According to r²SCAN+D3(BJ), a 2D slab of Ni5AlSe2 (I4/mmm) (1 ML) has a formation energy from the elements of -0.37 eV/atom.
According to WC, ZrTiSi (P4/nmm) (remark: doubtful: it includes the strain energy of another functional's geometry) has a formation energy from the elements of -0.83 eV/atom.